{"formula": "Cd6S5Te", "sg": "C2", "xc": "PET-MAD-S 1.6 (machine-learned potential)", "remark": "without LO-TO splitting", "highest zone-center phonon [cm-1]": 287}
{"formula": "nickel diantimonide", "sg": "Pa-3", "xc": "SevenNet-0 (machine-learned potential)", "remark": "without LO-TO splitting", "highest zone-center phonon [cm-1]": 169}
{"formula": "Ag3Ti4", "sg": "I4/mmm", "xc": "DFT (PBEsol)", "remark": "without LO-TO splitting", "highest zone-center phonon [cm-1]": 301}
{"formula": "Zn5NbHf4", "sg": "P4/mmm", "xc": "MACE-MPA-0 (machine-learned potential)", "remark": "without LO-TO splitting", "highest zone-center phonon [cm-1]": 178}
{"formula": "PdSrSb", "sg": "I4_1md", "xc": "DFT (PBEsol)", "remark": "without LO-TO splitting", "highest zone-center phonon [cm-1]": 202}
{"formula": "Mo3Ti5", "sg": "P4/mmm", "xc": "PET-OMAD-S (machine-learned potential)", "remark": "without LO-TO splitting", "highest zone-center phonon [cm-1]": 268}
{"formula": "GaNiTlF6", "sg": "P312", "xc": "PET-OMat-S (machine-learned potential)", "remark": "without LO-TO splitting", "highest zone-center phonon [cm-1]": 481}
{"formula": "Sc4PtNi3", "sg": "R-3m", "xc": "DFT (PBEsol)", "remark": "without LO-TO splitting", "highest zone-center phonon [cm-1]": 267}
{"formula": "MoZr2Si6", "sg": "C222", "xc": "PET-OMat-S (machine-learned potential)", "remark": "without LO-TO splitting", "highest zone-center phonon [cm-1]": 383}
{"formula": "BiIn3Te4", "sg": "I4/mmm", "xc": "DFT (PBEsol)", "remark": "without LO-TO splitting", "highest zone-center phonon [cm-1]": 107}
{"formula": "PtRh4Ta5", "sg": "P4/mmm", "xc": "MACE-MPA-0 (machine-learned potential)", "remark": "without LO-TO splitting", "highest zone-center phonon [cm-1]": 173}
{"formula": "Ga3InBP5", "sg": "R3m", "xc": "PET-MAD-S 1.6+D3(BJ) (machine-learned potential)", "remark": "without LO-TO splitting", "highest zone-center phonon [cm-1]": 723}